First-principles data

With PBE, we obtain for Ta₂Ni₂BP (Pmn2₁) (without spin polarization) a density of 11.97 g/cm³, a cohesive energy of 6.61 eV per atom and a density of states at the Fermi energy of 0.53 per eV per atom.

Calculations on TiFe5 (F-43m) with PBE yield a ΔEf of -0.1 eV per atom.

Calculations on anhydrite-type NaClO₄ with r2SCAN0 yield a magnetic moment of 0.0 μB/atom.

With r2SCAN, we obtain for CuFeCl₄ (I4̄) a ΔEf of -1.0 eV per atom.

Calculations on CaTmNiGe3 (Cmmm) (compare: mixture) with RPBE against the same mixture yield a RPBE reaction energy for formation from the competing phases of 41 meV per atom.

Calculations on Cu₂Cr₂O₇Cl₂ (C2/m) with r2SCAN yield a largest local moment of 0.57 Bohr magnetons, a magnetisation μ0M of 0.00 T and a lowest energy among non-FM spin configurations, referenced to FM of -17 meV per magnetic atom.

Calculations on RhSnS (P21/c) with PBE yield a magnetic moment of 0.0 μB/atom.

Calculations on La₂FeGa₆ (Fm3̄m) with r2SCAN yield a ΔEf of -0.6 eV per atom.